TASK predicts that SrTeF₆ (100) in C2/m (film thickness 8.9 Å) has a computed band gap of 6.30 eV.
HSE06 predicts that a germanium-for-arsenic substitution (Ge_As) (site 1 of 2) in In₂Al₃PAs₄ in I4̄m2 (1 out of 12) (remark: doubtful: it includes the strain energy of another functional's geometry) has a substitutional energy of 1.93 eV.
r2SCAN+rVV10 gives Pb₄CdS₅ (001) in I4/m (film thickness 11.7 Å) an E_vac − E_CBM of 2.86 eV.
HSE06 predicts that YLuS₃ (110) in Cmcm (film thickness 3.6 Å) has a surface energy γ of 0.87 J/m².